First-principles data

When a neutral Ru vacancy defect in CuNbRu2 [P4/mmm] (32-atom host supercell, chemical potentials taken from the elemental phases) is calculated with AM05 (remark: doubtful: it includes the strain energy of another functional's geometry), the E_f is 1.63 eV.

We ran OFR2 on a neutral Hf vacancy defect in Co4HfSc [F-43m] (24-atom host supercell, chemical potentials taken from the elemental phases) (remark: doubtful: it includes the strain energy of another functional's geometry) and found that its E_f is 1.89 eV.

When the neutral Ga self-interstitial in Ga5InMg6 [C2/m] (24-atom host supercell, chemical potentials taken from the elemental phases) is calculated with TM (remark: doubtful: it includes the strain energy of another functional's geometry), the E_f is 0.80 eV.

We ran r²SCAN+D3(BJ)+SOC on a neutral Te vacancy (next to 3 Cd and 1 Hg) in Cd3Hg2Te5 [Cm] (30-atom cell, from the pure elements) (remark: doubtful: it includes the strain energy of another functional's geometry) and found that its E_f is 2.22 eV.

When the neutral Pt self-interstitial in AlPt5Sn [P4/mmm] (28-atom host supercell, chemical potentials taken from the elemental phases) is calculated with PBEsol, the E_f is 0.15 eV.

We ran r²SCAN+rVV10 on a neutral Ca vacancy defect in CaPd2Sn [P6_3/mmc] (32-atom host supercell, chemical potentials taken from the elemental phases) and found that its E_f is 3.28 eV.

When a neutral Sb-on-Au antisite in AuCs2Sb [Cmcm] (32-atom host supercell, chemical potentials taken from the elemental phases) is calculated with MS-PBEl (remark: doubtful: it includes the strain energy of another functional's geometry), the E_f is 0.90 eV.

We ran HSE06 on a neutral Cu vacancy defect (site 2 of 3) in Cu4GeP3Sr2 [P-4m2] (40-atom host supercell, chemical potentials taken from the elemental phases) (remark: doubtful: it includes the strain energy of another functional's geometry) and found that its E_f is 1.22 eV.

We ran LDA on a neutral Zn vacancy defect (13-fold site) in Au2CuZn4 [R-3m] (28-atom host supercell, chemical potentials taken from the elemental phases) (remark: doubtful: it includes the strain energy of another functional's geometry) and found that its E_f is 1.87 eV.

When a neutral Al vacancy defect (site 3 of 3) in Al5In [P4/mmm] (54-atom host supercell, In-rich regime) is calculated with PBEsol, the E_f is 0.42 eV.

We ran HSE06 on a neutral Cu vacancy defect in CuRh3 [C2/m] (32-atom host supercell, Cu-rich regime) (remark: doubtful: it includes the strain energy of another functional's geometry) and found that its E_f is 1.72 eV.

We ran MACE-MPA-0 (machine-learned potential) on a neutral C vacancy defect (site 2 of 2) in CHfW [P31m] (27-atom host supercell, chemical potentials taken from the elemental phases) and found that its E_f is 1.87 eV.

We ran PBEsol on a neutral Cu vacancy defect (next to 8 Cu and 6 Zn) in Cu4Zn3 [I4/mmm] (35-atom host supercell, Zn-rich regime) and found that its E_f is 0.43 eV.

When a neutral La vacancy defect in LaNNiSi [P4/nmm] (32-atom host supercell, chemical potentials taken from the elemental phases) is calculated with LDA (remark: doubtful: it includes the strain energy of another functional's geometry), the E_f is 5.23 eV.

When a neutral S-on-Se antisite (site 5 of 7) in ordered InSe0.875S0.125 [P3m1] (48-atom host supercell, chemical potentials taken from the elemental phases) is calculated with LDA (remark: doubtful: it includes the strain energy of another functional's geometry), the E_f is -0.22 eV.

We ran r2SCAN on neutral B at an interstitial site in Bi9CaLa2 [P4/mmm] (24-atom host supercell, chemical potentials taken from the elemental phases) and found that its E_f is 2.39 eV.